Computed values

According to vdW-DF3-opt2, trigonal GeTeSe (P3m1, no. 156) (remark: doubtful: the cell and its end members may not have kept one structure) has an energy of mixing from GeTe2 and GeSe2 in the P-3m1 structure of 45.42 meV/atom.